Within r²SCAN shifted to the HSE06 gap, thallium europium tungsten oxide (TlEuW2O8) (space group C2/c) is found to have a refractive index n for 589 nm light polarised at 17° to the c axis of 2.17, a principal refractive index at 589 nm (24° from a) of 2.22 and a n (E ∥ b, λ = 589 nm) of 2.28.
Within r²SCAN+rVV10 shifted to the HSE06 gap, RbNp2Br7 (space group Cmmm) is found to have a na(589 nm) of 1.88, a n (E ∥ b, λ = 589 nm) of 1.87 and a refractive index along the c axis at 589 nm of 1.88.
C16H48Si8 (space group P-1) was studied in r²SCAN+rVV10 shifted to the HSE06 gap, where its index of refraction at 30° to the b-axis for a wavelength of 589 nm equals 1.74, its principal refractive index at 589 nm (11° from a) equals 1.75 and its refractive index n for 589 nm light polarised at 38° to the c axis equals 1.81.
Within r²SCAN+U shifted to the HSE06 gap, K2Mn3(SO4)3(OH)2·2H2O (space group Cmc21) is found to have a na(589 nm) of 1.61, a n (E ∥ b, λ = 589 nm) of 1.60 and a refractive index along the c axis at 589 nm of 1.61.
Within r²SCAN+U shifted to the HSE06 gap, MnCmO3 (space group Pnma) is found to have a na(589 nm) of 2.54, a n (E ∥ b, λ = 589 nm) of 2.44 and a refractive index along the c axis at 589 nm of 2.64.
Within r²SCAN shifted to the HSE06 gap, barium tin fluoride (Ba2SnF8) (space group C2/m) is found to have a n (E ∥ b, λ = 589 nm) of 1.45, a refractive index n for 589 nm light polarised at 3° to the c axis of 1.47 and a refractive index at 589 nm for light polarized almost perpendicular to the bc plane of 1.48.
Within r²SCAN+rVV10 shifted to the HSE06 gap, Na3Er2SbTe6 (space group C2/m) is found to have a n(589 nm, E ⊥ ab) of 3.17, a n (E ∥ b, λ = 589 nm) of 3.71 and a na(589 nm) of 3.74.
Within r²SCAN+rVV10 shifted to the HSE06 gap, C22H13F (space group P21) is found to have a refractive index n for 589 nm light polarised at 25° to the c axis of 1.97, a n (E ∥ b, λ = 589 nm) of 2.07 and a principal refractive index at 589 nm (40° from a) of 2.46.
Within r²SCAN+U shifted to the HSE06 gap, Na3Cr(PO4)2 (space group C2/m) is found to have a refractive index n for 589 nm light polarised at 20° to the c axis of 1.66, a refractive index at 589 nm nearly normal to the ac plane of 1.68 and a principal refractive index at 589 nm (21° from a) of 1.69.
Ra3HgGe2O8 (space group P-3m1) was studied in r²SCAN shifted to the HSE06 gap, where its no(589 nm) equals 1.96 and its refractive index along the c axis at 589 nm equals 2.04.
Within r²SCAN+rVV10 shifted to the HSE06 gap, cesium lead terbium chloride (CsPbTbCl6) (space group P312) is found to have a no(589 nm) of 1.77 and a refractive index along the c axis at 589 nm of 1.73.
potassium beryllium tin selenide (K2BeSnSe4) (space group I-4) was studied in r²SCAN+rVV10 shifted to the HSE06 gap, where its no(589 nm) equals 2.60 and its refractive index along the c axis at 589 nm equals 2.42.
C18H20CdN6O8 (space group P-1) was studied in r²SCAN+rVV10 shifted to the HSE06 gap, where its index of refraction at 11° to the b-axis for a wavelength of 589 nm equals 1.54, its principal refractive index at 589 nm (25° from a) equals 1.91 and its refractive index n for 589 nm light polarised at 25° to the c axis equals 2.10.
ordered CaI0.5Br1.5 (space group R-3m) was studied in r²SCAN+rVV10 shifted to the HSE06 gap, where its no(589 nm) equals 1.85 and its refractive index along the c axis at 589 nm equals 1.83.
LiPbUCl6 (space group P-31c) was studied in r²SCAN+U shifted to the HSE06 gap, where its no(589 nm) equals 1.98 and its refractive index along the c axis at 589 nm equals 1.97.
Within r²SCAN+rVV10 shifted to the HSE06 gap, olivine-type Li2ZnI4 is found to have a na(589 nm) of 2.08, a n (E ∥ b, λ = 589 nm) of 2.08 and a refractive index along the c axis at 589 nm of 2.12.
Within r²SCAN shifted to the HSE06 gap, CdNpMoO6 (space group P42nm) is found to have a no(589 nm) of 3.15 and a refractive index along the c axis at 589 nm of 3.09.
Within r²SCAN shifted to the HSE06 gap, Cu2Al2TeSe3 (space group C2) is found to have a refractive index n for 589 nm light polarised at 16° to the c axis of 2.84, a n (E ∥ b, λ = 589 nm) of 2.86 and a principal refractive index at 589 nm (43° from a) of 2.91.
Pm2MnCl8 (space group C2/m) was studied in r²SCAN+U+rVV10 shifted to the HSE06 gap, where its refractive index n for 589 nm light polarised at 28° to the c axis equals 1.85, its principal refractive index at 589 nm (33° from a) equals 1.91 and its n (E ∥ b, λ = 589 nm) equals 1.95.
Within r²SCAN+rVV10 shifted to the HSE06 gap, Na5OI2Br (space group Immm) is found to have a na(589 nm) of 1.79, a n (E ∥ b, λ = 589 nm) of 1.80 and a refractive index along the c axis at 589 nm of 1.80.
Within r²SCAN+U shifted to the HSE06 gap, zinc nickel vanadium oxide (Zn2NiV3O8) (space group C2) is found to have a refractive index approximately perpendicular to (001) at a wavelength of 589 nm of 2.36, a n (E ∥ b, λ = 589 nm) of 3.07 and a principal refractive index at 589 nm (3° from a) of 5.26.
ordered Hg0.5Zn0.5Se (space group Pnma) was studied in r²SCAN+rVV10 shifted to the HSE06 gap, where its na(589 nm) equals 3.18, its n (E ∥ b, λ = 589 nm) equals 2.82 and its refractive index along the c axis at 589 nm equals 2.66.
thallium silver ruthenium chloride (TlAg2RuCl6) (space group R-3) was studied in r²SCAN+rVV10 shifted to the HSE06 gap, where its no(589 nm) equals 2.02 and its refractive index along the c axis at 589 nm equals 2.09.
Within r²SCAN+U shifted to the HSE06 gap, europium cobalt oxide (Eu2Co3O8) (space group C2/m) is found to have a refractive index n for 589 nm light polarised at 50° to the c axis of 2.51, a n (E ∥ b, λ = 589 nm) of 2.69 and a principal refractive index at 589 nm (30° from a) of 3.65.